Formula  Symmetry  Method  Remark  Result
InFeO3  #155  PBE  doubtful  mh* (harmonic average over directions) 1.876 m0
Al2PCl2Br  #10  PBE+D3(BJ)  -  mh* (harmonic average over directions) 1.268 m0; modulus of rigidity (Hill average) 7.33 GPa; Hill-averaged Young's modulus 18.75 GPa; Poisson's ratio (Voigt–Reuss–Hill average) 0.279; polycrystalline longitudinal sound velocity 3.107 km/s
zinc metasilicate (ZnSiO3)  #155  PBE  doubtful  mh* (harmonic average over directions) 1.335 m0
Cu2ScGaO4  #164  PBE  doubtful  mh* (harmonic average over directions) 1.079 m0